1. tantalum-doped 2H-WS₂ (P63/mmc) at a doping level of 7.7×10²⁰ atoms/cm³ (4.17% W-site substitution), layered bulk, periodic dopants (q = 0), undoped r2SCAN+rVV10 cell, w/o SOC: TASK on r²SCAN+rVV10 geometries (remark: not checked against measurements) Fermi level below the valence band edge (undoped host with as many holes in jellium) 0.440 eV
2. ligand redistribution Ga(CH₃)₃(g) + SiH₂Cl₂(g) → Ga(CH₃)₂Cl(g) + SiH₂ClCH₃(g): PW6B95-D3(BJ)//ωB97X-D3(BJ) (remark: not checked against measurements) reaction enthalpy at 298 K -65.9 kJ/mol
3. freestanding (110)-oriented ZrO₂ thin film 5 cation layers thick, cut from the ferroelectric orthorhombic Pca2_1 phase, polar axis [001], no adsorbates: one-shot HSE06 on r²SCAN+rVV10 orbitals and geometries (remark: not checked against measurements) surface energy (mean of both faces) 1.63 J/m2, energy relative to the bulk monoclinic (P21/c) phase 818.6 meV per cation, energy of the crystal that it was cut from relative to the bulk monoclinic (P21/c) phase 62.4 meV per cation
4. bare Mo(110), MoO2Cl2 adsorbed on a full inhibitor layer of 1-hexyne (bound by BuCCH → C6H9* + ½ H2; 5.9 per nm²), 1.54 nm² cell: transition-state theory on optB88-vdW//r²SCAN+rVV10 (remark: not checked against measurements; with estimated vibrations) log10 of the rate constant of molecular desorption in s⁻¹ (250 °C) 12.6
5. zinc-blende ZnSe in F-43m, Ge on Zn's site, with the pure elements as reservoirs: HSE (remark: not checked against measurements) formation energy with Fermi level in mid gap 2.48 eV, most stable charge with Fermi level in mid gap 1 e, formation energy with Fermi level at valence band top (charge +2) 0.17 eV, formation energy with Fermi level at valence band top (charge +1) 1.26 eV, formation energy with Fermi level at valence band top (charge 0) 2.58 eV
6. the reaction SiHCl2* → SiCl2* + H* on Si-terminated C54-TiSi2(111): harmonic transition-state theory on RPBE//rev-vdW-DF2 log10 of the forward rate constant in s⁻¹ (200 °C) 11.2, log10 of the forward rate constant in s⁻¹ (300 °C) 11.6, log10 of the forward rate constant in s⁻¹ (400 °C) 11.8, log10 of the backward rate constant in s⁻¹ (300 °C, per site at unit coverages) 10.6
7. AlN (amorphous), one H2O molecule: r²SCAN on r²SCAN+rVV10 geometries (remark: not checked against measurements; a learned potential made the glass; for the intact gas, which may also react with the glass) solution energy at the lowest site (from the free gas, negative if bound, median over 5 cells) 0.94 eV
8. oxygen vacancy in amorphous In–Ga–Zn–O (In:Ga:Zn = 2:3:1), structure 6, 174 atoms per cell, EF = EC, μ = ½E(O₂): r²SCAN (remark: a learned potential made the glass; not checked against measurements; a lower path may be missing) lowest formation energy plus long-range migration barrier (charge +2) 3.75 eV